Calculations on a surface N atom (bonded to 2 Si, and to Ru of the adsorbate; 0.2 Å below the adsorbate-free surface's top heavy atom) beside intact adsorbed Ru(EtCp)2 on clean β-Si$_{3}$N$_{4}$(0001) surface (coverage 0.67 × 10¹⁴ cm⁻²) with HSE06 ΔSCF on r²SCAN+rVV10 geometries (remark: its lab check passed, but had no case like this; the surface is metastable, as it has a lower form; partly dissociated, with a bond stretched by over 18%) yield a core-level N 1s binding energy (from the vacuum level of the adsorbate-free surface, calibrated to one measured line) of 402.71 eV and a core-level N 1s binding-energy shift (relative to the substrate's own line) of 0.05 eV.
Calculations on a single Ag adatom at a B step (with a triangular microfacet) of Pt(111) with transition-state theory on r²SCAN+rVV10 with PBEsol's prefactor (remark: this method missed its lab check on barriers; the slab's magnetism may be an artefact) yield a rate per path of hopping along the step's foot (25 °C) of 6.4e+06 s⁻¹, a rate per path of hopping along the step's foot (100 °C) of 7.8e+07 s⁻¹, a rate per path of hopping along the step's foot (250 °C) of 1.3e+09 s⁻¹ and a rate per path of hopping along the step's foot (400 °C) of 6.5e+09 s⁻¹.
Calculations on Zn_W in a-W$_{2}$C (average over sites) with DFT-r2SCAN (remark: not checked against measurements; a learned potential made the glass) yield a substitution energy (against bulk Zn and bulk W) of 0.58 eV.
Calculations on Mg/Si co-doped rocksalt Al$_{0.67}$Sc$_{0.33}$N with 2.08% Mg and 2.08% Si on the cation sites (σ = 0, single SQS configuration, Al$_{30}$Sc$_{16}$SiMgN$_{48}$) with HSE06 on r²SCAN+rVV10 geometries (remark: this method missed its lab check) yield a calculated band gap (counting any defect levels) of 2.5 eV.
With r²SCAN on HSE06 geometries, we obtain for the Zr–Ti complex ($\mathrm{Zr_{Al}}$–$\mathrm{Ti_{Al}}$) in wurtzite aluminium nitride (charge +1, spin 1/2, about Cs symmetry, nucleus: N with 3 Al at 1.88 to 1.93 Å, 1 Ti at 2.05 Å and 1 Zr at 2.87 Å, 2.05 Å from the atom with the most spin) a quadrupole coupling eQVzz/h of ¹⁴N of -0.57 MHz and a net spin on the atom (in its Voronoi cell) of 0.043 electrons.
With DFT-r2SCAN, we obtain for a Zn atom (bonded to 5 O; to 6 O without the defect; 2.38 Å from the defect) at an O vacancy (charge +2; the missing O was bonded to 2 In and 2 Zn; nearest metals Zn at 2.1 Å, In at 2.3 Å, In at 2.3 Å, Zn at 2.4 Å and Zn at 3.5 Å) in amorphous In-Ga-Zn oxide (In:Ga:Zn = 2:1:3) (remark: such values missed their lab check; a learned potential made the glass) a quadrupole coupling C_Q of ⁶⁷Zn of -22.1 MHz and a field-gradient asymmetry η of 0.09.
Calculations on an O atom (bonded to 1 In and 3 Zn; 3.93 Å from the defect) at an O vacancy with one H 3.6 Å away (charge -1; as H on metal; the missing O was bonded to 2 In and 1 Zn; the metals nearest to the vacant site are In at 1.6 Å, In at 2.1 Å, In at 2.2 Å, Zn at 2.6 Å and Zn at 3.1 Å) in amorphous InGaZnO_x (In/Ga/Zn molar ratio 3/1/1) with DFT-r2SCAN (remark: such values missed their lab check; a learned potential made the glass; it may ionize in a larger cell; metals trap two of the electrons, and in HSE06 such forms are almost never as stable as charge +1; the sign means little, as η is near 1) yield a quadrupole coupling C_Q of ¹⁷O of 2.41 MHz and a field-gradient asymmetry η of 0.97.
Calculations on randomly placed Br atoms on Ir sites in Ir in Fm-3m (5.8 per 100 lattice sites, atoms at rest, averaged over directions) with LDA + Kubo-Greenwood on PBEsol geometries yield a residual resistivity of 28.1 μΩ cm and a residual resistivity per defect concentration of 4.9 μΩ cm per % of sites.
Calculations on interstitial hydrogen in amorphous indium gallium magnesium oxide (In:Ga:Mg = 1:1:1) (154-atom cell, configuration 5) with DD-PBE0 (remark: a learned potential made the glass; not checked against measurements) yield a transition level below conduction band (+1/-1, between each charge's most stable site, counting only the hydride at -1) of -0.34 eV and a transition level below conduction band (+1/-1, between each charge's most stable site) of -0.02 eV.
With DFT-r2SCAN, we obtain for substitutional Al on an Hf site near the amorphous HfO$_{2}$/amorphous Al$_{2}$O$_{3}$ interface (1.6 Å into the amorphous HfO2 from interface 2, at a site bonded to 7 O, Fermi level at the VBM of amorphous HfO2, against fcc Al and hcp Hf) (remark: one site in one model; includes a wider rearrangement of the stack; not converged with the cell's size; not checked against measurements) a formation energy (charge -1) of 3.67 eV.
Calculations on a bilayer of GaSe-type GaInSe2 (Se-Ga-In-Se from the bottom) on ZrSe2 sliding from AbC AbbA to AbC BccB stacking (sites lettered from the bottom, anions in capitals, strained to a common lattice) with optB86b-vdW (remark: not checked against measurements; sensitive to the choice of valence shells) yield an interlayer binding energy (in AbC AbbA stacking) of 21.00 meV/Å², a sliding barrier (out of AbC AbbA stacking) of 29.72 meV per unit cell, a sliding barrier per area (out of AbC AbbA stacking) of 2.344 meV/Å², a sliding barrier (out of AbC BccB stacking) of 6.44 meV per unit cell and a peak interlayer shear stress (out of AbC AbbA stacking) of 454 MPa.
Calculations on Al(CH$_{3}$)$_{2}$Cl adsorbed on the Cp-precovered, Al/Ni-terminated NiAl(110) surface (3.7 Cp/nm²) (slab area 1.64 × 10⁻¹⁴ cm² per cell) with optB88-vdW//rev-vdW-DF2 (remark: the same calculation in rev-vdW-DF2 missed its lab check on clean surfaces; the clean surface's cell may differ in width; it binds differently on the clean surface) yield a change in adsorption energy from the clean surface (positive if weaker) of 0.36 eV.
Calculations on Ta(CH3)3Cl2 adsorbed on Si-terminated TaSi2(10-12) precovered with 13.8 H per nm² (1.53 nm² cell) with rev-vdW-DF2 (remark: this method missed its lab check on clean surfaces) yield an adsorption energy (negative if bound) of -0.59 eV.
With DD-PBE0 on HSE06 geometries, we obtain for the Sn–Fe complex ($\mathrm{Sn_{Ga}}$–$\mathrm{Fe_{Ga}}$) in wurtzite gallium mononitride in P6$_{3}$mc (charge +1, spin 5/2, about Cs symmetry, nucleus: N with 3 Ga at 1.95 Å and 1 Fe at 1.96 Å, 1.96 Å from the atom with the most spin, mean of 2 alike) an isotropic ¹⁴N hyperfine coupling a of 4.59 MHz, an axial ¹⁴N hyperfine coupling b (A∥ = a + 2b) of 1.00 MHz, a quadrupole coupling eQVzz/h of ¹⁴N of -0.73 MHz and a net spin on the atom (in its Voronoi cell) of 0.178 electrons.
Calculations on substitutional Rh on the Mg site in magnesium aluminium oxide spinel with DFT-HSE06 yield an emission width at 300 K (electron capture at charge +1) of 0.84 eV.
With PBE0-D3(BJ)/SMD//B3LYP-D4, we obtain for NH$_{2}$OH + GeH(OH)(SiH$_{3}$)$_{2}$ → GeH(OH)(ONH$_{2}$)(SiH$_{3}$) + SiH$_{4}$ (in water) (in pure water, 1 M undissociated molecules, continuum solvation only) (remark: checked against only a few measurements) a Gibbs energy of reaction at 25 °C of -8.4 kJ/mol.
With r²SCAN+rVV10, we obtain for Gd-doped polar orthorhombic Hf$_{0.5}$Zr$_{0.5}$O$_{2}$ (Pca2₁) with Gd on 12.5% of cation sites and charge-compensating vacancies on 3.12% of O sites (ε = 0% (biaxial), (001) film, Hf$_{14}$Zr$_{14}$Gd$_{4}$O$_{62}$ SQS supercell, uniform P reversal, oxygen moving across the cation planes via a Pbcm structure) a mean travel of the anions relative to the cations of 0.768 Å and an effective charge of an anion over its travel of -2.01 e.
With r²SCAN+rVV10, we obtain for the reaction O-H* + GeI4 → O-GeI3* + HI (first ligand exchange) on ($\bar{1}$11) surface of monoclinic HfO$_{2}$, hydroxylated with 2.3 terminal and 2.3 bridging OH per nm² (simulation box cross-sectional area: 1.31 nm2) a zero-point correction to the adsorption energy before reaction of 0.01 eV and a zero-point correction to the reaction energy (from the separated reactants to the separated products) of -0.14 eV.
With r²SCAN+rVV10, we obtain for the band of the skeletal bend at C bonded to two C, O and Ru (mixed with the rock of CH3 bonded to C; the 2nd highest in wavenumber of 4 such; one mode per cell) at the reacting site after the step Cu(acac)2 → Cu(acac)* + acac* on adsorbate-free Ru(0001) (computational cell 1.0 nm² in area) (remark: not checked against measurements; the product may have lower forms) an infrared intensity (per cell, field normal to the surface) of 1.8 km/mol.
Calculations on Hf on Si's site next to interstitial Na in α-quartz SiO2 in P3221 (charge 0, spin 1/2, about C1 symmetry, nucleus: O with 1 Si at 1.58 Å, 1 Hf at 2.01 Å and 1 Na at 2.12 Å, 2.01 Å from the atom with the most spin) with DFT-HSE06 (remark: this charge is never the stable one) yield a principal ¹⁷O hyperfine value (smallest in size) of -34.5 MHz, a principal ¹⁷O hyperfine value (middle in size) of -35.7 MHz, a principal ¹⁷O hyperfine value (largest in size) of -42.4 MHz and a core-polarization part of the isotropic ¹⁷O hyperfine coupling of 0.81 MHz.
Calculations on O on P's site next to Si on Ga's site in zinc-blende GaP in F-43m (charge 0, atom: Ga with 1 O at 1.97 Å and 3 P at 2.33 to 2.45 Å, 2.0 Å from the defect) with HSE06 ΔSCF on r²SCAN geometries (remark: such values missed their lab check, which had only other elements; one k-point can split like atoms by about 0.3 eV) yield a core-level Ga 2p binding-energy shift (relative to the perfect crystal) of 0.40 eV.
Calculations on the reaction Al-O + HCl → Al-Cl + H-O of one molecule with one Al-O bond in a-Al$_{3}$O$_{3}$N (a single 1.76 Å bond taken as typical, Al under attack has 2 Al–O and 2 Al–N bonds, leaving O bridges 3 Al with angles of 93° and 137° to the attacked bond) with transition-state theory on r²SCAN+rVV10 (remark: not checked against measurements; a learned potential made the glass; other bonds change too; may be several orders of magnitude too high; the search is unsure in glasses with a metal; the attacked bond doesn't fully break; no tunnelling or back reaction) yield a log10 of the rate constant in s⁻¹ (once the molecule is beside the bond, 25 °C) of 12.1 and a log10 of the rate per bond in s⁻¹ (in equilibrium with the gas at 1 bar, 25 °C) of -57.4.
Calculations on the reaction AlH3(N(CH3)3)* → AlH3* + N(CH3)3* on Rh(111) precovered with 1.9 acac per nm² (1.57 nm² cell, acac: acetylacetonate) with harmonic transition-state theory on RPBE//rev-vdW-DF2 (remark: it may split as it lands; the barrier may be too high, as the path starts above the reactants' lowest state; only an estimate, as no saddle converged; may be too fast, as any rise to the separated fragments isn't counted) yield a log10 of the forward rate constant in s⁻¹ (200 °C) of -12.2, a log10 of the forward rate constant in s⁻¹ (300 °C) of -7.8 and a log10 of the forward rate constant in s⁻¹ (400 °C) of -4.7.
With r²SCAN + Landauer transport, we obtain for the [1$\bar{2}$10] symmetric tilt grain boundary with boundary plane (20$\bar{2}$1) in hcp Hf (remark: this method missed its lab check) a specific resistance of 1.79 fΩ m², a mean electron reflection probability of 47.9 % and a Landauer conductance per area of 0.2680 ×10¹⁵ S/m².
With LAK on r²SCAN geometries, we obtain for an O atom (bonded to 1 In and 3 Zn at 1.93 to 2.27 Å) in amorphous InZnO_x (In/Zn = 2/1) (undefected host, quenched structure no. 8) (remark: such values missed their lab check; a learned potential made the glass; the sign means little, as η is near 1) a quadrupole coupling C_Q of ¹⁷O of 1.89 MHz.
With rev-vdW-DF2, we obtain for MoF$_{5}$ adsorbed on NH-precovered Mo(110) with 10.7 NH per nm² (slab area 1.12 × 10⁻¹⁴ cm² per cell) (remark: the layer rearranges into a higher form than its reference, and a lower one may exist; an adsorbed state may be short-lived; it may split as it lands) a shortest bond from adsorbate Mo to surface Mo of 2.88 Å, a shortest bond from adsorbate F to surface Mo of 2.10 Å and a longest Mo-F bond length within the adsorbate of 2.22 Å.
Calculations on substitutional Au on the Si site in zinc-blende SiGe (an ordered alloy, charge 0, spin 1/2, about Cs symmetry, nucleus: Ge with 3 Si at 2.38 to 2.41 Å and 1 Au at 2.51 Å, with the most spin, mean of 2 alike) with DFT-HSE06 (remark: not the lowest state that a search found; the ground state is unsure; sensitive to the k-mesh) yield a net spin on the atom (in its Voronoi cell) of 0.191 electrons, a net s spin on the atom (in its PAW sphere) of 0.013 electrons, a net p spin on the atom (in its PAW sphere) of 0.101 electrons and a net d spin on the atom (in its PAW sphere) of 0.001 electrons.
Calculations on substitutional Pd on the Al site in YAG (yttrium aluminium garnet) (substitutional site 16a, coordination number 6 with O ligands, mean bond length at the site 1.92 Å) with DFT-HSE06 yield a zero phonon line (hole capture at charge -1) of 3.34 eV, a relaxation energy (hole capture at charge -1) of 1.36 eV, a mean phonon energy (hole capture at charge -1) of 61 meV, a lower bound on the Huang Rhys factor (hole capture at charge -1) of 22.4, a classical barrier to nonradiative capture (hole capture at charge -1) of 0.72 eV and an emission peak if radiative (hole capture at charge -1) of 1.98 eV.
With optB86b-vdW on r²SCAN geometries, we obtain for dissolved K in cubic ScAl in Pm$\bar{3}$m (chemical potentials bounded by the elemental phases or spontaneous vacancy formation, competing compounds not considered) (remark: the same calculation in r2SCAN missed its lab check; may not be converged with the cell's size; this route is in doubt) an equilibrium activation energy of diffusion by Sc vacancies, from its most stable site (Sc-rich) of 2.80 eV and an equilibrium activation energy of diffusion by Sc vacancies, from its most stable site (Al-rich) of 1.85 eV.
Calculations on cubic zinc-blende GaN with 16.7% of the cations substituted by Sb (σ = 0, single SQS configuration, Ga$_{40}$Sb$_{8}$N$_{48}$) with DFT (LDA) (remark: not checked against measurements) yield a lattice constant a of 4.562 Å.
With DFT-HSE06, we obtain for substitutional Be on the Mg site in tetragonal magnesium difluoride a distance from the Be atom to its nearest neighbour, F (charge +1) of 1.56 Å and a displacement of the Be atom from the lattice site (charge +1) of 0.40 Å.
With DFT-r2SCAN, we obtain for a Ga atom (bonded to 4 O; to 5 O without the defect; 2.24 Å from the defect) at an O vacancy holding one H (charge -1; as H on metal; the missing O was bonded to 3 Ga; nearest metals Ga at 1.9 Å, Ga at 2.1 Å, Ga at 2.2 Å, Ga at 3.2 Å and Ga at 3.3 Å) in amorphous InGaO_x (In/Ga = 1/5) (remark: not checked against measurements; a learned potential made the glass; metals trap two of the electrons, and in HSE06 such forms are almost never as stable as charge +1; without the cell's charged background, about 0.2 eV higher per unit of positive charge; with the core hole its sign may differ) an initial-state Ga 1s binding-energy shift (relative to its element's mean in the defect-free film) of -0.09 eV and an initial-state Ga 1s binding-energy shift (relative to the same atom without the defect) of 0.05 eV.